First-principles data

r²SCAN run on ZnTa2O6 [P321] finished: E above hull = 17 meV per atom, cohesive energy Ec = 6.60 eV atom⁻¹, mass density = 8.69 g/cm³, formation energy per atom including spin-orbit coupling = -2.773 eV atom⁻¹
r2SCAN+U run on MgV4O10·4H2O [P-1] finished: band-gap shift per unit pressure = -6.8 meV/GPa, theoretical band-gap deformation potential dE_g/d ln V = 0.25 eV, theoretical hydrostatic deformation potential of the lowest direct gap (dE/d ln V) = 0.16 eV, logarithmic derivative of the magnetic moment with respect to volume = 0.04, bulk modulus of elasticity = 37.0 GPa
r²SCAN run on Ba3AlGe3 [Imm2] finished: absorptive part of the interband relative permittivity at 0.5 eV = 22, absorptive part of the interband relative permittivity at 0.75 eV = 17, absorptive part of the interband relative permittivity at 1 eV = 12, absorptive part of the interband relative permittivity at 1.25 eV = 9.9, absorptive part of the interband relative permittivity at 1.5 eV = 8.9, absorptive part of the interband relative permittivity at 2 eV = 11
r2SCAN+U run on Tl2GaPuBr6 [P21/c] finished: 6d-projected electron count per Pu site in the occupied bands = 1.9, 5f-projected electron count per Pu site in the occupied bands = 5.3, normalized first moment of the occupied Pu 5f projected density of states about the VBM = -0.83 eV, 4p-projected electron count per Br site in the occupied bands = 5.3, normalized first moment of the occupied Br 4p projected density of states about the VBM = -2.25 eV
r²SCAN run on SrNiAuSn2 [P4/nmm] finished: resistivity × MFP, worst axis = 18.3 ×10⁻¹⁶ Ω m²
r²SCAN run on TbNiGe [Pnma] finished: incompressibility = 111 GPa
r²SCAN run on Ba2Pt3AgSi4 [P-4m2] (remark: metallic, and in good metals electrons carry most of the heat) finished: B/G = 2.34, longitudinal sound velocity = 4.19 km s⁻¹, transverse sound velocity = 2.19 km s⁻¹, average sound velocity = 2.45 km s⁻¹, Debye temperature = 268 K, minimum lattice thermal conductivity κ_min = 0.65 W/mK
r²SCAN run on C40 TaGe2 [P6422] finished: CIE L* = 80, colour parameter a* = -2, CIELAB b* = 1, C* = 2
r²SCAN run on La2AgZn7 [P-4m2] finished: intraband plasma frequency = 4.10 eV, square root of the mean-square Fermi velocity = 3.87 ×10⁵ m/s, ρλ = 13.1 ×10⁻¹⁶ Ω m², minimum plasma energy ħω_p = 3.33 eV, largest principal value of ωp = 4.43 eV, product of resistivity and electron mean free path along the most favourable axis = 11.1 ×10⁻¹⁶ Ω m²
r²SCAN run on Pt5SnSi [P4/mmm] finished: unscreened Drude ħω_p = 2.86 eV, smallest eigenvalue of the unscreened plasma frequency tensor = 2.64 eV, lowest plasmon energy = 20.99 eV, plasmonic FOM (−Re ε/Im ε) at 633 nm = 0.09, fraction of incident sunlight absorbed by an opaque specimen = 40 %, daylight transmission at 10 nm thickness = 17 %
r²SCAN run on CaLaAuGe [F-43m] (remark: metallic, and in good metals electrons carry most of the heat) finished: B/G = 2.19, longitudinal sound velocity = 3.70 km s⁻¹, transverse sound velocity = 1.97 km s⁻¹, average sound velocity = 2.20 km s⁻¹, Debye temperature = 223 K, minimum lattice thermal conductivity κ_min = 0.49 W/mK
r2SCAN+rVV10 run on La3RuI3 [P21/m] finished: 5d-projected electron count per La site in the occupied bands = 2.0, centre of gravity of the occupied La 5d states with respect to the Fermi energy = -2.62 eV, 4f-projected electron count per La site in the occupied bands = 0.2, centre of gravity of the occupied La 4f states with respect to the Fermi energy = -2.36 eV, 4d-projected electron count per Ru site in the occupied bands = 7.3, centre of gravity of the occupied Ru 4d states with respect to the Fermi energy = -2.28 eV